Simulation summary

Crystal; Symmetry; Case; Functional; Remark; Result
MoAu; Pmmn; on the lattice of TaAu; GGA-PBEsol; doubtful; average band velocity magnitude at EF 3.450 10⁵ m/s
In2AlP2As; P-3m1; -; GGA-PBEsol; -; mean atomic volume 19.5 Å³/atom
Zn3S2Se; P-4m2; -; GGA-PBEsol; -; formation energy per atom -0.77 eV/atom
Ta5NbC3; Cm; -; GGA-PBEsol; -; mean atomic volume 13.6 Å³/atom